{"formula": "CuAu-ordered InAlAs2", "sg": "P-4m2", "case": "(100) surface, ending in AlAs over InAs, from the bulk band edges", "xc": "r²SCAN+rVV10", "EA [eV]": 4.11}
{"formula": "Ti5VC3(001)", "sg": "No. 12", "case": "top layer half a plane of C, then Ti, Ti2C and V", "xc": "DFT (r2SCAN)", "electron work function [eV]": 4.20}
{"formula": "IrAl0.233Y0.767", "sg": "Pm-3m", "case": "random alloy", "xc": "DFT (r2SCAN)", "formation energy from the elements [eV atom⁻¹]": -0.78}
{"formula": "Pt3Al", "sg": "I4/mcm", "case": "neutral Pt vacancy, site 8h at 0.21 0.71 0, Pt-rich", "xc": "DFT (r2SCAN)", "formation energy of the unrelaxed defect [eV]": 1.81, "change in net magnetic moment [μB]": 0.0}
{"formula": "Magnéli phase V5O9(001)", "case": "top layer O, then V2O and O", "xc": "DFT (r2SCAN)", "electron work function [eV]": 4.36}
{"formula": "Cu2CdSnTeSe3", "sg": "No. 8", "case": "In_{Cd}", "xc": "r²SCAN+rVV10 with HSE06 band edges", "transition level ε(+/0) measured from the VBM [eV]": 0.59, "transition level ε(+/0) measured down from the CBM [eV]": 0.01}
{"formula": "AlCrTaO6", "sg": "P42nm", "case": "(110) surface, ending in 3 O over Al2Cr2Ta2O6", "xc": "DFT (r2SCAN)", "computed E_g(surface) [eV]": 0.21}
{"formula": "Cd2Si2AsP3", "sg": "C2", "case": "interstitial H", "xc": "hybrid DFT (HSE06)", "transition level ε(+/−) measured from the VBM [eV]": 1.31, "transition level ε(+/−) measured down from the CBM [eV]": 0.60}
{"formula": "YSc2In3Te6(131)", "sg": "No. 12", "case": "top layer 2 Te, then YSc2In3Te2", "xc": "r²SCAN+rVV10", "surface formation energy [J m⁻²]": 0.41}
{"formula": "Sc2CCl2", "sg": "No. 164", "xc": "r²SCAN+rVV10", "E_exf [meV Å⁻²]": 15.5, "exfoliation energy E_exf [meV atom⁻¹]": 32, "monolayer ionization potential [eV]": 6.15, "1L electron affinity [eV]": 5.00}
{"formula": "GaAs", "case": "Se_{As}-V_{Ga} pair", "xc": "hybrid DFT (HSE06)", "remark": "another spin is within 0.1 eV", "net spin moment at charge 0 [μB]": 2}
{"formula": "α-quartz SiO2", "sg": "P3221", "case": "C on O's site next to P on Si's site", "xc": "PBE0", "remark": "C_O–P_Si(-1) is lower with its parts further apart", "transition level ε(0/−) measured from the VBM [eV]": 5.46}
{"formula": "Ag3PuBr8", "sg": "No. 166", "xc": "r²SCAN+rVV10", "net magnetization [μB per atom]": 0.25}
{"formula": "ZrSe1.875S1.125", "sg": "P21/m", "case": "random alloy", "xc": "r²SCAN+rVV10", "volume [Å3/atom]": 23.0}
{"formula": "Ba2SrIr", "sg": "No. 65", "xc": "r²SCAN+rVV10", "formation energy from the elements [eV atom⁻¹]": -0.13}
{"formula": "NiPtF6", "sg": "No. 148", "xc": "r²SCAN+U", "formation energy from the elements [eV atom⁻¹]": -1.86}